Crystal; Symmetry; Functional; Result
K3Nd2HoO6; C2/m; r²SCAN; "nearest neighbours (Ho–O) 2.30 Å; nearest neighbours (Nd–O) 2.41 Å; nearest neighbours (K–O) 2.78 Å"
Nd₂ONBr; P3m1; r²SCAN; "nearest neighbours (Nd–N) 2.28 Å; nearest neighbours (Nd–O) 2.34 Å; nearest neighbours (Nd–Br) 3.27 Å"
Mg₂TaPd₉ intermetallic; P4/mmm; r²SCAN; "nearest neighbours (Pd–Pd) 2.73 Å; nearest neighbours (Ta–Pd) 2.73 Å; nearest neighbours (Mg–Pd) 2.76 Å"
BaFeCoAs2; I-4m2; r²SCAN; "nearest neighbours (Co–As) 2.40 Å; nearest neighbours (Fe–As) 2.40 Å; nearest neighbours (Ba–As) 3.42 Å"
Au₂ZnIn intermetallic; Pmmn; r²SCAN; "nearest neighbours (Au–Zn) 2.66 Å; nearest neighbours (Au–In) 2.82 Å"
C₁₈H₂₀Cl₆N₂Si₂; P1̄; r2SCAN+rVV10; "nearest neighbours (H–C) 1.08 Å; nearest neighbours (C–C) 1.34 Å; nearest neighbours (N–C) 1.41 Å; nearest neighbours (N–Si) 1.70 Å; nearest neighbours (Si–Cl) 2.03 Å"
MoCo₂Ir intermetallic; Amm2; r²SCAN; "nearest neighbours (Mo–Co) 2.57 Å; nearest neighbours (Ir–Ir) 2.58 Å; nearest neighbours (Co–Ir) 2.59 Å"
titanium vanadium nitride (Ti₃V₃N); Fd3̄m; r²SCAN; "nearest neighbours (Ti–N) 2.13 Å; nearest neighbours (V–V) 2.47 Å"
C₁₉H₁₆N₂O₂S; P1̄; r2SCAN+rVV10; "nearest neighbours (C–H) 1.08 Å; nearest neighbours (C–O) 1.20 Å; nearest neighbours (C–N) 1.31 Å; nearest neighbours (C–C) 1.37 Å; nearest neighbours (C–S) 1.73 Å"
TiCuAuZn intermetallic; F4̄3m; r²SCAN; "nearest neighbours (Cu–Au) 2.67 Å; nearest neighbours (Ti–Au) 2.67 Å; nearest neighbours (Ti–Zn) 2.67 Å"
SrRu₂AsP; I4mm; r²SCAN; "nearest neighbours (Ru–P) 2.30 Å; nearest neighbours (Ru–As) 2.42 Å; nearest neighbours (Sr–As) 3.32 Å"
Rh₂NbIn intermetallic; Fm3̄m; r²SCAN; "nearest neighbours (Rh–In) 2.76 Å; nearest neighbours (Rh–Nb) 2.76 Å"
Pd₆AuZn₂ intermetallic; Fmmm; r²SCAN; "nearest neighbours (Pd–Zn) 2.65 Å; nearest neighbours (Pd–Au) 2.71 Å"
Rb₂LiCmBr₆; Fm3̄m; r2SCAN+rVV10; "nearest neighbours (Li–Br) 2.67 Å; nearest neighbours (Cm–Br) 2.82 Å; nearest neighbours (Rb–Br) 3.88 Å"
Mg₂In₃Bi₂ intermetallic; C2/m; r2SCAN+rVV10; "nearest neighbours (Mg–Bi) 3.03 Å; nearest neighbours (Mg–In) 3.04 Å"
niobium gallium carbide (Nb₃Ga₂C); P4₁32; r²SCAN; "nearest neighbours (Nb–C) 2.21 Å; nearest neighbours (Ga–Ga) 2.62 Å"